{"formula": "InGaAl₂P₄", "sg": "P1", "xc": "GFN1-xTB (tight binding)", "ΔE relative to the Pm ordered structure (62% unlike pairs) [meV/atom]": 0.415}
{"formula": "Ga4P3As", "sg": "Amm2", "case": "+2.25% uniaxial strain along [100], other dimensions held", "xc": "HSE06@PBE", "calculated band gap E_g [eV]": 1.94, "experiment": "GaP0.75As0.25 (alloy, F-43m): band gap = 2.12 eV (300 K, indirect, single-crystal epitaxial film, optical measurement)"}
{"formula": "BaSrTi₂O₆", "sg": "Fm-3m", "case": "-2% biaxial strain parallel to (111)", "xc": "DFT-PBEsol", "volume [Å^3/atom]": 11.9}
{"formula": "Mo₆RuNi", "sg": "Pm-3", "xc": "DFT-PBEsol", "lowest optical-branch frequency at the BZ center (negative for an imaginary mode) [cm⁻¹]": 86.71}
{"formula": "Hf₄S₃Te₃Se₂", "case": "sheet, isotropic in-plane strain of -1%", "xc": "WC", "remark": "doubtful", "electron work function [eV]": 5.09}
{"formula": "MoS₂", "case": "sheet, isotropic in-plane strain of +1.6%", "xc": "DFT-PBEsol", "average nearest-neighbor distance [Å]": 2.402, "height difference Δz between the highest and lowest atoms [Å]": 3.085, "d_min(Mo–first shell) [Å]": 2.402, "d_max from Mo to its first coordination shell [Å]": 2.402}
{"formula": "face-centered cubic Ru", "xc": "DFT-PBE", "elastic stiffness coefficient c44 [GPa]": 241.5, "Poisson's ratio (Voigt–Reuss–Hill average)": 0.252, "speed of sound (longitudinal, polycrystalline) [km/s]": 6.735, "v_t (polycrystal) [km/s]": 3.880, "θ_D from elastic constants [K]": 534.6, "experiment": "Ru (P63/mmc): longitudinal speed of sound = 6728 m/s (polycrystal, 293 K), Debye temperature = 600 K (0 K); Ru (hcp, P63/mmc): Poisson's ratio = 0.251, transverse speed of sound = 3740 m/s"}
{"formula": "Ta3NbO10", "sg": "Pm", "xc": "DFT-PBE", "volume [Å^3/atom]": 14.1}